With r²SCAN, we obtain for a neutral Ge monovacancy (VGe) in monoclinic Nd₂GeO₅ (space group P2₁/c, no. 14) (germanium chemical potential at its upper limit) a unrelaxed formation energy of 11.50 eV and a change of net moment without 4f moments of 2 μB.

With r²SCAN, we obtain for a neutral Sn monovacancy (VSn) in orthorhombic titanium tin oxide TiSnO₄ (space group Cmmm, no. 65) (tin chemical potential at its upper limit) a unrelaxed formation energy of 13.04 eV and a change of net moment of 2 μB.

Calculations on a neutral Cu monovacancy (VCu) in tetragonal Sr₂Cu₂CoO₂S₂ (space group I4/mmm, no. 139) (copper chemical potential at its upper limit) with r²SCAN yield a unrelaxed formation energy of 0.20 eV.

Calculations on a neutral Ge monovacancy (VGe) in rhombohedral cobalt germanide Co₃Ge₂ (space group R3̄m, no. 166) (6c site (0, 0, 0.12), under Ge-rich conditions) with r²SCAN yield a unrelaxed formation energy of 2.81 eV.

Calculations on a neutral Ru monovacancy (VRu) in pyrochlore Gd₂Ru₂O₇ (ruthenium chemical potential at its upper limit) with r²SCAN yield a unrelaxed formation energy of 6.72 eV.

Calculations on a neutral Mn vacancy in MnCo4Al5 (space group P4/mmm) (Mn-rich) with r²SCAN yield a unrelaxed formation energy of 1.36 eV.

With r²SCAN, we obtain for a neutral La vacancy in Ca3La3(BO3)5 (space group P63mc) (La-rich) a unrelaxed formation energy of 16.14 eV.

Calculations on a neutral Zn monovacancy (VZn) in cubic copper zinc oxide Cu₆ZnO₈ (space group Fm3̄m, no. 225) (zinc chemical potential at its upper limit) with r²SCAN yield a unrelaxed formation energy of 5.49 eV.

With r²SCAN, we obtain for a neutral Sb monovacancy (VSb) in cubic ruthenium zinc antimonide Ru₉Zn₇Sb₈ (space group Fm3̄m, no. 225) (8c site (0.25, 0.25, 0.25), under Sb-rich conditions) a unrelaxed formation energy of 4.39 eV.

Calculations on a neutral Ti monovacancy (VTi) in Ti₃AlC₂ MAX phase (4f position, fractional coordinates 1/3, 2/3, 0.13, titanium-rich environment) with r²SCAN yield a unrelaxed formation energy of 6.00 eV.

Calculations on a neutral Si monovacancy (VSi) in pyrophyllite dehydroxylate (Al₂Si₄O₁₁) (Si-rich chemical potentials, position 2i, (x, y, z) = (0.23, 0.51, 0.7)) with r2SCAN+rVV10 yield a unrelaxed formation energy of 16.63 eV.

Calculations on a neutral Si monovacancy (VSi) in rhombohedral lanthanum nickel silicide LaNi₂Si (space group R3̄m, no. 166) (silicon chemical potential at its upper limit) with r²SCAN yield a unrelaxed formation energy of 3.72 eV.